Simulation summary

## MoO4W (space group Cm, No. 8), at 4.5 GPa
DFT-LDA results
directional harmonic mean hole mass ⟨1/mh*⟩⁻¹: 0.370 m0

## AlAsPdTi (space group Pmn2_1, No. 31), uniaxial strain ∥ [010]: -0.8%
GGA-PBE results
largest As–ligand distance in the first coordination shell: 2.819 angstrom
strain averaged over the two transverse directions: 0.263 %